Formula & Case & Theory & Remark & Result \\
\hline
gas-phase ion-pair formation e⁻ + SiCl3(NHMe) → SiCl3⁻ + NHMe⁺ (rearranged) + e⁻ & - & CCSD(T)//ωB97X-D3(BJ) & not checked against measurements & thermochemical threshold energy at 0 K 7.54 eV \\
the second intermediate in the aqueous cleavage of the Si-N bond of Si(NH2)3-NHBH2 (a cluster model of SiBN) by water & 3 further explicit waters, in pure water, associative path; at this point: adduct & ωB97M-V/SMD//B3LYP-D4 & - & Si-N Wiberg bond order (bond to the leaving group) 0.57; intrinsic atomic orbital charge on the central Si 1.73 e; intrinsic atomic orbital charge on the leaving N -0.90 e \\